Computed values

clean (110) surface of tungsten, surface W atom (bonded to 10 W, and to Br of the adsorbate; level with the adsorbate-free surface's top heavy atom; one of 6 alike) beside reacted Br2 (split into 2 × Br (on W)), surface coverage 0.88 nm⁻² | PBEsol ΔSCF on r2SCAN+rVV10 geometries (remark: its lab check passed, but had no case like this; other products may be lower) | BE(W 4f7/2) relative to the Fermi edge with single-line experimental calibration 31.26 eV | W 4f7/2 BE shift from the substrate signal -0.14 eV
amorphous InGaZnO₄ with an amorphous Al₂O₃ overlayer, added W atom (bonded to 6 O at 1.78 to 2.28 Å; 6.7 Å into the amorphous InGaZnO4 from the interface) at W on Ga's site with added H (charge +4; 6.7 Å into the amorphous InGaZnO4 from the interface) in a stack | HSE06 ΔSCF (remark: atoms' shifts narrowly missed their lab check; one small model of the interface; includes a wider rearrangement of the stack) | W 4f7/2 photoelectron binding energy E_b (from the a-InGaZnO₄ valence-band top, scale anchored to one experimental line) 33.75 eV
clean (111) surface of aluminum, W atom (bonded to 5 Cl, and to 4 Al of the surface) of intact adsorbed WCl5, surface coverage 0.91 nm⁻² | r2SCAN ΔSCF on r2SCAN+rVV10 geometries (remark: its lab check passed, but had no case like this; may be in another magnetic state; its calibration, in a metal, may not carry over; less sure for a transition metal in a compound) | BE(W 4f7/2) relative to the Fermi edge with single-line experimental calibration 31.48 eV
clean (111) surface of rhodium, W atom (in Cl3W; bonded to 3 Cl, and to 4 Rh of the surface) of the adsorbed product of the step WCl4* → WCl3* + Cl* (earlier: WCl5 dissociates at its bond to Cl), surface coverage 1.01 nm⁻² | RPBE ΔSCF on r2SCAN+rVV10 geometries (remark: its lab check passed, but had no case like this; its calibration, in a metal, may not carry over; the product may have lower forms; less sure for a transition metal in a compound) | BE(W 4f7/2) relative to the Fermi edge with single-line experimental calibration 32.32 eV
clean, distorted cubic TaN(100) surface, W atom (bonded to 5 Cl, and to N and 2 Ta of the surface) of intact adsorbed WCl5, surface coverage 0.65 nm⁻² | PBEsol ΔSCF on r2SCAN+rVV10 geometries (remark: its lab check passed, but had no case like this; the thin slab distorts; the surface is metastable, as it has a lower form; the slab is probably too thin, so it may be 0.4 eV off; its calibration, in a metal, may not carry over; less sure for a transition metal in a compound) | BE(W 4f7/2) relative to the Fermi edge with single-line experimental calibration 31.98 eV
(101̄0)-oriented AlN whose outermost Al atoms each carry one NH₂ and whose outermost N atoms each carry one H, W atom (bonded to 6 F, and to N of the surface) of intact adsorbed WF6, surface coverage 1.08 nm⁻² | PBEsol ΔSCF on r2SCAN+rVV10 geometries (remark: its lab check passed, but had no case like this; its calibration, in a metal, may not carry over; at best metastable, as a reacted form is lower; a bond of the surface opens; less sure, as electrons probably drifted into a level that the hole pulls down; less sure for a transition metal in a compound) | BE(W 4f7/2) relative to E_vac of the surface prior to adsorption (single-line experimental calibration) 39.95 eV
α-cristobalite SiO2(101) with 4.9 single silanols per nm², W atom (in Cl3HW; bonded to H and 3 Cl, and to 2 O of the surface) of the adsorbed product of the step O-WCl4* + AlHMe2 → O-WHCl3* + AlMe2Cl (earlier: WCl5 binds at O-H and loses Cl as HCl), coverage 0.61 per nm² | r2SCAN ΔSCF on r2SCAN+rVV10 geometries (remark: its lab check passed, but had no case like this; its calibration, in a metal, may not carry over; the product may have lower forms; less sure, as electrons probably drifted into a level that the hole pulls down; about the mean of a spin-split line; less sure for a transition metal in a compound) | BE(W 4f7/2) relative to E_vac of the surface prior to adsorption (single-line experimental calibration) 40.54 eV
clean InAs(110) slab, W atom (in F5W; bonded to 5 F, and to As of the surface) of the adsorbed product of the step WF6 → WF5* + F*, surface coverage 0.64 nm⁻² | r2SCAN ΔSCF on r2SCAN+rVV10 geometries (remark: its lab check passed, but had no case like this; its calibration, in a metal, may not carry over; the product may have lower forms; less sure, as electrons probably drifted into a level that the hole pulls down; less sure for a transition metal in a compound) | BE(W 4f7/2) relative to E_vac of the surface prior to adsorption (single-line experimental calibration) 40.01 eV
clean (0001) surface of ruthenium, W atom (in Cl4W; bonded to 4 Cl, and to 3 Ru of the surface) of reacted WCl6 (split into Cl4W (on Ru) and 2 × Cl (on Ru)), surface coverage 0.99 nm⁻² | RPBE ΔSCF on r2SCAN+rVV10 geometries (remark: its lab check passed, but had no case like this; its calibration, in a metal, may not carry over; other products may be lower; less sure for a transition metal in a compound) | BE(W 4f7/2) relative to the Fermi edge with single-line experimental calibration 32.16 eV